Computed values

| Crystal | Space group | Theory | Crystal density [g/cm³] | Signed distance to the hull of all other phases (positive above) [meV per atom] | Cohesive energy [eV/atom] |
|---|---|---|---|---|---|
| K2SnS2 | P21/m | r²SCAN+rVV10 | 2.51 | 136 | 3.29 |